Computed values

With LAK on r2SCAN geometries, we obtain for a Ga atom (with a share of the trapped electrons; neighbours O at 1.85, 1.86 and 1.97 Å; nearest metal Ga at 2.67 Å; 1.67 Å from the defect) at an O vacancy (charge 0; the missing O was bonded to 2 Ga and 1 Zn; nearest metals Ga at 1.6 Å, Ga at 1.7 Å, Zn at 2.6 Å, Ga at 3.3 Å and Zn at 3.5 Å) in amorphous InGaZnO4 of low density (5.24 g/cm³) (remark: such values missed their lab check; a learned potential made the glass) a ⁷¹Ga quadrupole coupling C_Q (eQV_zz/h) of 10.0 MHz and an electric-field-gradient (EFG) asymmetry η of 0.12.